1. reaction Ru(EtCp)2* → Ru(cyclo[C(CHCH3)CHCHCHCH])(EtCp)* + H* on Ru(0001) precovered with 1.3 (EtCp) per nm², supercell area of 1.59 nm²: harmonic transition-state theory on RPBE//rev-vdW-DF2 (remark: may be too fast, as any rise to the separated fragments isn't counted; the reactant is unbound in this method, so this means little) log10 of the forward rate constant in s⁻¹ (200 °C) 4.0, log10 of the forward rate constant in s⁻¹ (300 °C) 5.6, log10 of the forward rate constant in s⁻¹ (400 °C) 6.7
2. GaAs, Cl_i, each chemical potential set to the energy per atom of the pure element: rev-vdW-DF2 with HSE06 band edges (remark: a lower state may be missing; not checked against measurements) formation energy with Fermi level in mid gap 1.54 eV, most stable charge with Fermi level in mid gap 1 e
3. HfO2 (P4_2/nmc), Fe_i, at the chemical-potential limit giving the lowest formation energy, Δμ(Fe) = 0 eV (elemental reference): r2SCAN with HSE06 band edges (remark: a lower state may be missing; not checked against measurements) formation energy with Fermi level at valence band top (charge +5) -9.79 eV, formation energy with Fermi level at valence band top (charge +4) -8.48 eV, formation energy with Fermi level at valence band top (charge +3) -6.43 eV, formation energy with Fermi level at valence band top (charge +2) -3.65 eV, formation energy with Fermi level at valence band top (charge +1) -0.11 eV, formation energy with Fermi level at valence band top (charge 0) 4.88 eV
4. tetragonal rutile SnO2, Fe_Sn, charge -1, spin 5/2, about D2h symmetry, nucleus: Sn with 6 O at 2.06 to 2.07 Å, 5.86 Å from the atom with the most spin, mean of 4 alike: HSE06 net spin on the atom (in its Voronoi cell) 0.000 electrons
5. gaseous PH2(vinyl), name: vinylphosphine: binary-encounter-Bethe (BEB) theory on Hartree-Fock orbitals with an ωB97M-V threshold (remark: not checked against measurements) total electron-impact ionization cross section at 10 eV 0.0444 Å², total electron-impact ionization cross section at 12 eV 0.652 Å², total electron-impact ionization cross section at 15 eV 1.75 Å², total electron-impact ionization cross section at 20 eV 3.82 Å², total electron-impact ionization cross section at 30 eV 6.73 Å², total electron-impact ionization cross section at 50 eV 8.87 Å²
6. β-Si3N4, Sc_Si, defects of charge -1, no scattering by free electrons or holes, mean over crystal directions: PBEsol (partly with r2SCAN force constants) + T-matrix and Boltzmann transport (remark: the same calculation in r2SCAN missed its lab check on dopants that give free carriers; the defect's scattering is probably a little low; rough, as it's largely extrapolated to long waves; this method makes the pure crystal's conductivity far too high) lattice thermal conductivity at 300 K (1e21 defects/cm³) 25.2 W/(m K)
7. exchange reaction SiCl(CH3)3(g) + Zn(C2H5)2(g) → Si(CH2CH3)(CH3)3(g) + Zn(C2H5)Cl(g): transition-state theory with Eckart tunneling on PBE0-D3(BJ)//ωB97X-D3(BJ) (remark: not checked against measurements) log10 of the rate constant in cm³ molecule⁻¹ s⁻¹ (100 °C, high-pressure limit) -33.8, log10 of the rate constant in cm³ molecule⁻¹ s⁻¹ (200 °C, high-pressure limit) -30.1, log10 of the rate constant in cm³ molecule⁻¹ s⁻¹ (300 °C, high-pressure limit) -27.6, log10 of the rate constant in cm³ molecule⁻¹ s⁻¹ (400 °C, high-pressure limit) -25.8
8. aqueous Si–Br bond breaking by H2O with HF as promoter in SiH(SiH3)2–Br (cluster model for Si following halogen-based etching), associative pathway, 3 additional explicit waters, etchant concentration 1 mol/L: PBE0-D3(BJ)/SMD//B3LYP-D4 (remark: this method missed its lab check; rough, as its top isn't a saddle) Gibbs energy barrier at 25 °C (largest rise from the reactants or any minimum reached first) 34.7 kJ/mol, log10 of the Eyring rate per bond in s⁻¹ (25 °C, 1 mol/L of etchant) 6.7
9. cleavage of the Ge–Ge bond in the Ge cluster model Ge(GeH3)(OH)2-GeH3 by aqueous OH⁻, associative pathway, 3 additional explicit waters, etchant concentration 1 mol/L: r2SCAN-D4/SMD//B3LYP-D4 (remark: this method missed its lab check; the change with temperature is unreliable; ωB97M-V's barriers for Ge and SiGe are far above those from measured etch rates) log10 of the Eyring rate per bond in s⁻¹ (80 °C, 1 mol/L of etchant) 2.8
10. CaNi2Ge2 (I4/mmm): RPBE (remark: not checked against measurements) ballistic conductance per area (across the (001) plane) 0.635 ×10¹⁵ S/m², ballistic conductance per area (across the (100) plane) 0.771 ×10¹⁵ S/m², ballistic conductance per area (across the (110) plane) 0.748 ×10¹⁵ S/m², ballistic conductance per area (across the (101) plane) 0.774 ×10¹⁵ S/m², ballistic conductance per area (across the (111) plane) 0.758 ×10¹⁵ S/m², ballistic conductance per area (mean over all planes) 0.743 ×10¹⁵ S/m²
11. aqueous-phase ligand substitution [Fe(H2O)6]²⁺ + C3H2O4²⁻ → [Fe(C3H2O4)(H2O)4] + 2 H2O, ligand, in any protonation state: malonate: PBE0-D3(BJ)/SMD//B3LYP-D4 with 12 explicit outer waters (remark: the same calculation in ωB97M-V/SMD missed its lab check; the method's mean absolute error on like measurements is 2.2 log units) log10 of the binding constant at 25 °C 6.7
12. otherwise H-passivated Si(001)-2×1 surface, reaction Ge2H6(g) → Ge2H5* + H* (dissociative adsorption) at the two atoms of one dimer (bare Si and bare Si), 2.36 nm² supercell: HSE06-D3(BJ)//r2SCAN+rVV10 with a ωB97M-V cluster correction (remark: not checked against measurements) adsorption energy before reaction (negative if bound) -0.60 eV, reaction energy (from the separated reactants to the product) -2.80 eV